We ran DFT (PBE) on Al5PAs4(11-20) (space group R3m) (thickness t = 8.0 Å) and found that its mean distance to the nearest neighbour is 2.425 Å, its distance between the film's outermost nuclei is 6.604 Å and its shortest distance between two atoms is 2.335 Å.
When Zr3CN2(0 1 0) (space group Immm) (thickness t = 9.2 Å) is calculated with DFT (PBEsol), the mean distance to the nearest neighbour is 2.201 Å, the distance between the film's outermost nuclei is 6.955 Å and the shortest distance between two atoms is 2.106 Å.
When a two-dimensional crystal of In3AlSe4 (space group P1) (number of layers: 1) is calculated with r²SCAN+D3(BJ), the mean distance to the nearest neighbour is 2.534 Å, the height between the outermost atoms is 3.393 Å, the lattice constant a is 5.745 Å and the lattice constant b is 7.914 Å.
We ran DFT (PBEsol) on HfSi2(1 0 0) (space group Fddd) (thickness t = 5.0 Å) and found that its mean distance to the nearest neighbour is 2.505 Å, its distance between the film's outermost nuclei is 3.619 Å and its shortest distance between two atoms is 2.443 Å.